| Formula | Symmetry | System | expt. | Functional | Remark | Result |
|---|---|---|---|---|---|---|
| AlGaB2P4 | #6 | (100) plane strained biaxially by -2.4% | - | HSE | - | unit-cell parameter a 6.124 Å; b 3.436 Å; c-axis lattice parameter 6.103 Å; ρ 3.293 g/cc; average nearest-neighbor distance 2.046 Å; distance from phosphorus to the closest atom in its first coordination shell 1.938 Å |
| ZnPd5 | #65 | - | - | r²SCAN | - | lowest ω_opt(Γ) (< 0 if imaginary) 114.8 cm⁻¹ |
| Tl2KRbBrCl3 | #6 | - | - | r²SCAN | - | static dielectric constant ε_0 10.8 |
| PbSe2 | #140 | -1.5% uniaxial strain parallel to [100] | - | GFN1-xTB (tight binding) | - | cell volume per atom 23.2 Å³/atom |
| LuGdO4 | Cm | - | - | HSE | doubtful | orientationally averaged effective hole mass (harmonic average) 1.917 m_0 |
| Rb2CsAt3 | #164 | - | - | r²SCAN | - | conduction-band effective mass 0.30 m_0 |
| Sb2Te3 | P-3m1 | - | - | r²SCAN+rVV10 | - | calculated lowest direct bandgap 0.426 eV |
| CuAu-type InCuSe2 | - | - | InCuSe2 (I-42d): formation enthalpy -0.52 eV/atom | r²SCAN | - | ΔE_f -0.56 eV/atom |
| GaAl3PAs3 | Cm | -1.5% biaxial strain in the (010) plane | - | r²SCAN | - | unit-cell parameter a 12.99 Å; b 4.014 Å; c-axis lattice parameter 6.784 Å; ρ 3.875 g/cc; average nearest-neighbor distance 2.393 Å; distance from phosphorus to the closest atom in its first coordination shell 2.355 Å |
| GaPtGe | #216 | - | - | HSE | - | calculated energy band gap 0.00 eV |
| Si3C | #12 | - | - | optB86b-vdW | - | calculated energy band gap 0.00 eV |
| SiO2 | #72 | (010) plane strained biaxially by -3.6% | - | r²SCAN | - | longest Si bond length in the first coordination shell 1.625 Å; out-of-plane strain ε_⊥ for the (010) orientation 1.570 % |
| Al3NSb2 | #119 | - | - | r²SCAN | without LO-TO splitting | top zone-centre optical mode 430 cm⁻¹ |
| CuBa4NaC2O10 | #121 | - | - | r²SCAN | - | calculated lowest direct bandgap 2.035 eV |
| SiSn | R-3m | -1% uniaxial strain along [0001] | - | OFR2 | doubtful | ⟨v_F⟩ 4.353 10⁵ m/s |
| rock salt PbTe | #225 | +1.5% uniaxial strain parallel to [110] | unstrained PbTe (Fm-3m): electronic permittivity 32.8 (low temperature), refractive index 5.48 (at 18520 nm) | r²SCAN | doubtful | orientationally averaged electronic relative permittivity ε_r,∞ 22.56; direction-averaged n(0) 4.749 |
| InAgAu4 | #12 | -1.6% uniaxial strain parallel to [001] | - | HSE | - | cell volume per atom 18.1 Å³/atom |
| Y3PdAl5 | P-62m | - | - | PET-MAD-S 1.6 (machine-learned potential) | without LO-TO splitting | top zone-centre optical mode 307 cm⁻¹ |
| TiZnAg2S2Te2 | #42 | - | - | PET-OMAD-S (machine-learned potential) | - | modulus of rigidity (Hill average) 12.09 GPa; Young's modulus E in the Hill approximation 33.85 GPa; Poisson's ratio (Voigt–Reuss–Hill average) 0.400; v_L (polycrystal) 3.671 km s⁻¹; polycrystalline transverse sound velocity 1.498 km s⁻¹; Debye temperature derived from elastic moduli 172.7 K |
| La3PdAl3Si2 | P-62m | - | - | GGA-PBEsol | - | calculated energy band gap 0.00 eV |
| Mg3Ba | #194 | - | - | r²SCAN | - | ρ 2.552 g/cc; average nearest-neighbor distance 3.304 Å; unit-cell parameter a 7.722 Å; c-axis lattice parameter 5.298 Å; mean distance d_avg of the 12 nearest atoms from the Ba site 3.809 Å |
| Ni2CoZr3Si3 | #189 | - | - | GGA-PBEsol | - | room-temperature resistivity 119.8 μΩ·cm |
| AgAl2Sc3Se8 | #160 | - | - | r²SCAN | - | cell volume per atom 23.9 Å³/atom |
| Ga6Ag2SrBa | #38 | - | - | r²SCAN+D4 | - | ΔE_f -0.39 eV/atom |
| BiCdSrNa | #216 | - | - | rev-vdW-DF2 | - | ΔE_f -0.51 eV/atom |
| AlInAg2Te2Se2 | #1 | - | - | optPBE-vdW | - | ΔE_f -0.41 eV/atom |
| Al2In2As3Sb | #160 | - | - | GGA-PBEsol | - | incompressibility 57 GPa |
| Ba3OS2 | #164 | +1.6% uniaxial strain parallel to [1-100] | - | HSE | - | calculated energy band gap 3.05 eV |
| ordered InAs0.2Sb0.8 | #160 | fixed Ga5AsSb4 cell | - | SG4 | - | density of states within about 0.2 eV of the Fermi energy 0.031 states/eV per atom |
| NbNaRb2Se4 | #121 | - | - | GGA-PBEsol | - | lowest ω_opt(Γ) (< 0 if imaginary) 42.92 cm⁻¹; orientationally averaged electronic relative permittivity ε_r,∞ 4.891; direction-averaged n(0) 2.212 |
| inverse Heusler Mn2RuSn | F-43m | -1.5% biaxial strain in the (111) plane, other dimensions held | - | GGA-PBEsol | doubtful; without LO-TO splitting | top zone-centre optical mode 262 cm⁻¹ |
| RuMoTi2 | #225 | - | - | DFT-LDA | - | density of states within about 0.2 eV of the Fermi energy 0.927 states/eV per atom; ⟨v_F⟩ 4.936 10⁵ m/s |